Calculated properties

Crystal & System & Functional & Remark & Work function φ [eV] \\
\hline
NiTe & nanosheet, two layers, turned 180°, Te over Ni & vdW-DF2 & doubtful & 5.00 \\
InSb$_{2}$Se & nanosheet & LDA & doubtful & 5.46 \\
TaS$_{2}$ & nanosheet, two layers, parallel, S over a hollow & r2SCAN+D3(BJ) & - & 6.07 \\
InGaSSe2 & sheet, two layers, parallel, Se over In & LDA & doubtful: the k-mesh, or the interpolation on it, may be too coarse & 4.50 \\
CoSe & nanosheet, two layers, turned 180°, Se over Co & EV93 & - & 3.95 \\
NbSeTe & nanosheet, two layers, turned 180°, Se over a hollow & r2SCAN+rVV10 & doubtful & 5.22 \\
NbTaCSe$_{2}$ & nanosheet & rev-vdW-DF2 & doubtful & 5.21 \\
HgSnSe$_{2}$ & nanosheet, two layers, parallel, Se over Sn & LDA & doubtful & 4.44 \\
SnGeTe$_{2}$ & nanosheet, two layers, turned 180°, Sn over a deeper Te & r2SCAN+rVV10 & doubtful & 4.86 \\
GeSb2Se4 & sheet, two layers, turned 180°, Se over Ge & r2SCAN+rVV10 & doubtful: the k-mesh, or the interpolation on it, may be too coarse & 5.68 \\
Co2AsTe2 & sheet & rVV10 & - & 4.72 \\
SnZnO$_{3}$ & nanosheet, two layers, turned 180°, O over a deeper O & rev-vdW-DF2 & doubtful & 5.71 \\